Computed values

magnesium at the Σ11 [11̄0](332) symmetrical tilt grain boundary in body-centered cubic molybdenum, occupying Mo lattice sites, 4.3 solutes per nm² | r²SCAN (remark: the solute changed the boundary's structure) | shortest Mg-Mo distance: 2.76 Å | Bader charge of the Mg solute: 1.56 e | expansion normal to the boundary, relative to the clean one: 0.06 Å